Calculated properties

| Crystal | Space group | Case | measured | Theory | Remark | Result |
|---|---|---|---|---|---|---|
| rhombohedral Na$_{4}$HgP$_{2}$ (sodium mercury phosphide) | R$\bar{3}$m | under uniaxial strain of -0.75% in the [0001] direction | - | DFT-PBEsol | doubtful | relative permittivity ε$_{r}$ (electronic contribution, averaged over directions) 6.091; static refractive index n(0) averaged over directions 2.468 |
| tetragonal AgInGa$_{5}$ intermetallic | P4/mmm | +2.4% equibiaxial strain in (110) | - | HSEsol+SOC | - | DOS within ~0.2 eV of E$_{F}$ 0.260 states/eV per atom; mean biaxial stress (tension positive) 1.644 GPa |
| monoclinic Fe$_{2}$ZrYCGe$_{2}$ | Cm | - | - | PET-OMat-S (machine-learned potential) | - | minimum optical phonon frequency ω$_{min}$ at the Γ point (imaginary modes negative) 114.5 cm-1 |
| trigonal Cs$_{2}$MnF$_{6}$ (cesium manganese fluoride) | P$\bar{3}$m1 | -1% equibiaxial strain in (0001) | - | DFT-r2SCAN | - | maximum local spin moment 2.779 Bohr magnetons |
| tetragonal BaLaTi$_{2}$N$_{5}$ (barium lanthanum titanium nitride) | P4/mmm | - | - | LAK | - | V/N 14.8 Å3/atom |
| trigonal Ca$_{3}$Cu$_{2}$Be$_{2}$P$_{4}$ (calcium copper beryllium phosphide) | P$\bar{3}$m1 | - | - | PET-OMAD-S (machine-learned potential) | - | G$_{VRH}$ 52.45 GPa; modulus of elasticity (Hill average) 128.8 GPa; elastic stiffness c11 174.1 GPa; elastic stiffness c12 46.42 GPa; elastic stiffness c13 39.93 GPa; elastic stiffness c33 119.9 GPa |
| Sn$_{2}$HfS$_{6}$ (tin hafnium sulfide) | - | free-standing 2D crystal | - | DFT-HSE06 | - | ionization potential 7.30 eV |
| monoclinic CuV$_{3}$O$_{8}$ (copper vanadium oxide) | C2/m | -0.5% equibiaxial strain in (010) | - | DFT-r2SCAN | - | maximum local spin moment 0.836 Bohr magnetons; mean biaxial stress (tension positive) 0.097 GPa; DOS within ~0.4 eV of E$_{F}$ 0.211 states/eV per atom; spin polarization near the Fermi level 13.90 % |
| tetragonal NbMoCo$_{6}$ intermetallic | P4/mmm | - | - | DFT-r2SCAN | - | DOS within ~0.2 eV of E$_{F}$ 0.870 states/eV per atom; spin polarization near the Fermi level -53.98 %; G$_{VRH}$ 98.64 GPa; modulus of elasticity (Hill average) 257.3 GPa; elastic stiffness c11 279.4 GPa; elastic stiffness c12 179.9 GPa |
| orthorhombic V$_{5}$Rh$_{6}$Ni intermetallic | Immm | under uniaxial strain of -2% in the [100] direction | - | DFT-HSE06 | - | calculated band-gap energy 0.00 eV |
| tetragonal CuYS$_{2}$ (copper yttrium sulfide) | P$\bar{4}$m2 | - | - | PET-OMat-S (machine-learned potential) | - | minimum optical phonon frequency ω$_{min}$ at the Γ point (imaginary modes negative) 56.59 cm-1 |
| CuAu-type InCuS$_{2}$ | - | +1.6% biaxial strain in (001), no Poisson relaxation | unstrained InCuS2 (chalcopyrite, I-42d): refractive index 2.6 | evGW0@r²SCAN | - | onset energy of strong light absorption (abs. coeff. 10/μm) 1.903 eV; reflectance at 589 nm 25.95 %; optical constant n at 589 nm 2.885; Im(ñ) at 589 nm 0.699; optical constant n at 193 nm 2.073; Im(ñ) at 193 nm 1.837 |
| Nb5Bi | Cmmm | - | - | PET-OMat-S (machine-learned potential) | without LO-TO splitting | highest Γ-point phonon frequency 215 cm-1 |
| TiTaRh5Pt | Pmm2 | - | - | DFT-PBEsol | - | minimum optical phonon frequency ω$_{min}$ at the Γ point (imaginary modes negative) 117.4 cm-1 |
| monoclinic Cu$_{2}$ZrS$_{3}$ (copper zirconium sulfide) | Cc | - | - | PET-OMAD-S (machine-learned potential) | - | heat of formation -0.82 eV per atom |
| rhombohedral Y$_{2}$CoCrO$_{6}$ (yttrium cobalt chromium oxide) | R$\bar{3}$ | - | - | BEEF-vdW | - | V/N 10.9 Å3/atom |
| orthorhombic VRuNiPt intermetallic | Pmmm | - | - | OFR2 | doubtful: it includes the strain energy of another functional's geometry | heat of formation -0.32 eV per atom |
| monoclinic C | C2/m | under uniaxial strain of +0.5% in the [100] direction | unstrained C (diamond, Fd-3m): band gap 5.47 eV (300 K) | DFT-HSE06 | - | calculated band-gap energy 4.86 eV |
| triclinic C$_{12}$H$_{24}$N$_{2}$S$_{2}$ | P$\bar{1}$ | at p = 1.5 GPa | - | HSE06+D3(BJ) | - | calculated band-gap energy 2.91 eV |
| W4CuAgGa2 | Pm | -1.5% biaxial strain in the (001) plane | - | DFT-r2SCAN | - | V/N 15.2 Å3/atom |
| cubic Ba$_{2}$LaCoO$_{6}$ (barium lanthanum cobalt oxide) | Fm$\bar{3}$m | - | - | DFT-PBEsol | - | DOS within ~0.2 eV of E$_{F}$ 0.543 states/eV per atom; spin polarization near the Fermi level -98.95 %; maximum local spin moment 1.333 Bohr magnetons |
| tetragonal Ru$_{2}$Co$_{2}$Ag intermetallic | I4mm | - | - | DFT-PBEsol | - | calculated band-gap energy 0.00 eV |
| cubic SmRh$_{3}$B (samarium rhodium boride) | Pm$\bar{3}$m | - | - | DFT-PBEsol | - | bulk modulus 188 GPa |
| orthorhombic Ba$_{3}$ZrTi$_{2}$O$_{9}$ (barium zirconium titanium oxide) | Amm2 | at p = 12 GPa | - | rigid-ion Morse (force field) | - | V/N 12.7 Å3/atom |